When RhCuAl2 [P4mm] is calculated with PET-OMat-S (machine-learned potential), the min. optical phonon freq. at Γ (imag. as negative) is 135.2 cm⁻¹.

When alpha-quartz silica is calculated with DFT-PBEsol, the min. optical phonon freq. at Γ (imag. as negative) is 121.3 cm⁻¹.